Calculated properties

When Mg-substituted AlP (F-43m, Al-site dopant fraction 6.25%, dopant concentration 1.5×10²¹ cm⁻³) (periodic dopants in charge state q = 0, undoped lattice parameters from r2SCAN, w/o SOC) is calculated with TASK on r²SCAN geometries (remark: not checked against measurements), the VBM position above EF in the charged, jellium-compensated undoped cell with the same hole count is 0.211 eV.